Simulation summary

Within WC, the Ge_{Al} defect (next to 2 As and 2 P) in orthorhombic Ga2AlP2As (Pmm2) (substitution level 1/4) is found to have a theoretical widest gap near the Fermi level of 0.812 eV and a theoretical gap between filled and empty levels of 0.000 eV.
A film with its surfaces parallel to the (100) planes of TaNb8 (around 10 angstroms thick, outermost niobium swapped out for chromium) was studied in HSE06, where its magnetic moment equals 0.88 μB per atom.
Within BLYP, monoclinic ordered Ag4Al1.5Ga1.5 (Pm) (remark: doubtful: it includes the strain energy of another functional's geometry) is found to have a formation energy of 0.07 eV per atom.
a (010)-oriented monoclinic ordered Hg0.25Zn0.75Te surface (Cm) (10.9-Å-thick slab) was studied in HSE06, where its surface energy equals 0.22 J/m².
Within r2SCAN, a (001)-oriented monoclinic SrGeSe3 surface (C2/m) (18.8-Å-thick slab) is found to have an ionization energy of 5.14 eV.
Within HSE06, the Mg_{Ca} defect in monoclinic ordered Ba0.5Ca0.5AgZn (C2/m) (substitution level 1/4) is found to have a density of states within about 0.4 eV of the Fermi level of 0.501 states/eV per atom.
Mo2S3 (P21/m) was studied in SOGGA11, where its formation energy equals -0.69 eV per atom. Experimentally, it has a formation enthalpy of -407.1 kJ/mol, or -0.8439 eV/atom (monoclinic, 298 K).
Within HSE06, a sheet of GeO (Imm2) (4 layers) is found to have an electron affinity of 2.90 eV.
A film with its surfaces parallel to the (110) planes of Ca2PdAu (around 10 angstroms thick, outermost calcium swapped out for barium) was studied in r2SCAN, where its work function equals 1.99 eV.
Within MACE-MPA-0 (machine-learned potential), a neutral Sc-on-In antisite in ScInN2 (C2/c) (32-atom cell, from the pure elements) is found to have a formation energy of -4.57 eV.
a (100)-oriented tetragonal ScRhCuSi2 surface (I-4m2) (5.7-Å-thick slab) was studied in HSE06, where its theoretical band gap equals 0.00 eV.
The P_{S} defect (site 1 of 5) in monoclinic ordered Pb2SnS2.5Se0.5 (Pm) (substitution level 1/20) was studied in LDA, where its theoretical gap between filled and empty levels equals 0.000 eV.